monoclinic ZrO2, S_O, charge +3, spin 1/2, on the O site with 3 Zr at a mean 2.09 Å, about C1 symmetry, nucleus: S with 1 O at 1.64 Å and 4 Zr at 2.52 to 3.09 Å, part of the defect and with the most spin; DD-PBE0 on HSE06 geometries (remark: this charge is never the stable one); Voronoi spin population of the atom: 0.531 electrons
α-quartz SiO2 (P3221), P on Si's site next to a vacancy of Si, net spin 1 μB at charge -2 and 0 μB at charge -3, in a metastable form at charge -2; r2SCAN (remark: one charge is never the lowest (negative U); an unsure charge correction; less sure for a partly filled level); total mass-weighted distortion ΔQ (-2/-3): 2.67 amu^½ Å; maximum atomic displacement between charge states -2 and -3: 0.23 Å
reaction Al(N(CH3)2)2(MeCp)* → Al(N(CH3)2)(MeCp)* + N(CH3)2* on Al-terminated D023-ZrAl3(110); RPBE//rev-vdW-DF2 (remark: this method puts whole depositions too far uphill); reaction energy E_rxn, non-interacting separate adsorbates: -0.97 eV
Ta at the Σ9 (221)[1-10] symmetric tilt grain boundary in fcc Ir, substituting for Ir 2.4 Å from the boundary plane, one solute atom per 0.89 nm²; r2SCAN (remark: this method missed its lab check); solute segregation energy, referenced to a substitutional site in bulk Ir (negative values favour segregation): 0.24 eV
gaseous MgH(NEt2)⁺, doublet, cation of: (diethylamido)hydridomagnesium; ωB97X-D3(BJ); Hirshfeld charge of the magnesium atom: 0.67 e; Hirshfeld charge of the lone H atom attached to the central Mg atom: -0.19 e; Hirshfeld fragment charge q(NEt2): 0.52 e; integrated spin density on the Mg atom (Hirshfeld partitioning): 0.04; integrated spin density on the monoatomic H ligand of the central Mg (Hirshfeld partitioning): 0.00; Hirshfeld α − β electron population on the N(CH₂CH₃)₂ ligand: 0.97
3C-GaP, Cu_Ga, charge 0, spin 1, about C3v symmetry, nucleus: Cu with 4 P at 2.27 to 2.32 Å, part of the defect and with the most spin; DD-PBE0 on HSE06 geometries (remark: sensitive to the k-mesh); Voronoi spin population of the atom: 0.349 electrons
pre-reaction complex of the gas-phase ligand exchange RhF6 + SiCl4 → RhClF5 + SiCl3F, total spin 3/2; ωB97M-V//ωB97X-D3(BJ) (remark: not checked against measurements); 298 K enthalpy referenced to the isolated reactants: -69.0 kJ mol⁻¹
2H-AlN, Tc_Al, charge +2, spin 1, about C3v symmetry, nucleus: Al with 4 N at 1.87 to 1.96 Å, 3.19 Å from the atom with the most spin, mean of 3 alike; DD-PBE0 on HSE06 geometries (remark: the isotropic part lacks core polarization); isotropic ²⁷Al HFCC: 6.01 MHz; ²⁷Al anisotropic hyperfine constant b (A∥ = a + 2b): 1.34 MHz
CH3OH* → CH2OH* + H* step on the (0001) facet of Ru precovered with 1.3 COD per nm², 1.59 nm² cell, cod: 1,5-cyclooctadiene; RPBE//rev-vdW-DF2; intrinsic activation energy of the surface step, from the adsorbed reactant: 0.95 eV; Ea,rev (from separately adsorbed products): 0.88 eV
As vacancy near the interface of In0.5Ga0.5P strained in-plane to the GaAs(001) lattice, in GaAs, 4.9 Å from interface 1, bonded to 4 Ga atoms; HISS (remark: one site in one model; a metastable level in HSE06; the defect moves or rebonds away from this site; not converged with the cell's size; the same calculation in HSE06 missed its lab check); (-1/-2) charge transition level above the VBM of GaAs: 1.25 eV; (-2/-3) charge transition level above the VBM of GaAs: 0.81 eV
a-InGaZnO4 at a low density of 4.75 g/cm³, O atom (neighbours In at 2.06 Å (which has 4 O), In at 2.16 Å (5 O), Zn at 2.16 Å (4 O), In at 2.34 Å (6 O); 2.42 Å from the defect) at an O vacancy (charge +2; the missing O was bonded to 2 In and 2 Zn; nearest metals Zn at 1.9 Å, Zn at 2.3 Å, In at 2.3 Å, In at 3.0 Å and Zn at 3.3 Å), convolved with a 1 eV broadening function, energies calibrated on the observed peak of ZnO; LAK with a full core hole on r²SCAN geometries (remark: not checked against measurements; a learned potential made the glass; the structure isn't a minimum in HSE06; includes a lasting rearrangement of the glass); maximum cross-section σ_max of the 1st of 2 O K-edge absorption peaks: 0.90 Mb; X-ray absorption cross-section σ at the 2nd of 2 O K-edge peaks: 0.61 Mb
cubic Nb (Im-3m, #229), free-standing [110] NW (diameter 1.54 nm), 48 atoms per period; RPBE on rescaled r²SCAN geometries (remark: functionals differ widely on its moments; its moments gain little, and may vanish with more k-points); density of states at the Fermi level: 1.48 states/(eV atom)
bixbyite Y2O3, Zr_Y–O_i pair, charge 0, spin 1/2, on the Y site with 6 O at a mean 2.28 Å, about C1 symmetry, nucleus: O with 1 Zr at 2.15 Å and 3 Y at 2.22 to 2.34 Å, 2.51 Å from the atom with the most spin; r²SCAN on HSE06 geometries (remark: this charge is never the stable one); CQ(¹⁷O): -1.77 MHz; Voronoi spin population of the atom: 0.023 electrons
Si dangling bond with three Si back-bonds in the near-interface region of Si(001) covered by Al2O3, 0.9 Å into the Si from interface 1, the upper (001) face of Si against Al2O3, total charge 0, reaction: Si-H + NH3 → Si-NH2 + H2; RPBE (remark: one path at one site in one model; an end point may not be fully relaxed; the path dips below its start; not checked against measurements); EFS − EIS: -0.54 eV
vacancy-compensated Gd-doped Pca2₁ HfO2, Gd on 6.25% of cation sites and vacancies on 1.56% of O sites, (001) layer under equibiaxial strain of +1%, one Hf30Gd2O63 special quasi-random cell, domain-wall-free switching through Pbcm with oxygen displaced across the cation layers; r2SCAN (remark: the same calculation in r2SCAN+rVV10 missed its lab check; real films switch at far lower fields); intrinsic Ec from the steepest slope of the path (forward): 18.9 MV/cm; backward intrinsic coercive field (maximum-slope estimate from the switching path): 18.8 MV/cm
the reaction 3 WOF4(g) + 3/2 (CH3)2NNH2(g) → W(s) + 2 WF6(g) + 3 CO(g) + 6 H2(g) + 3/2 N2(g); rev-vdW-DF2 (remark: this method missed its lab check, putting depositions too far uphill); reaction energy (electronic): 6.42 eV; reaction free energy at 200 °C with each gas at 1 bar: 0.07 eV; reaction free energy at 300 °C with each gas at 1 bar: -0.96 eV; reaction free energy at 400 °C with each gas at 1 bar: -2.00 eV